Computed values

According to r2SCAN+rVV10, perovskite KTaO3 with 4 Nb for Ta in 8 formula units (one quasi-random cell, stress-free, space group Cc, pseudocubic axes a ≤ b ≤ c) (remark: not checked against measurements; includes local shifts around the defects) has a mean polar displacement of Ta along a of 0.045 Å, a mean polar displacement of Ta along b of 0.045 Å and a mean polar displacement of Ta along c of 0.045 Å.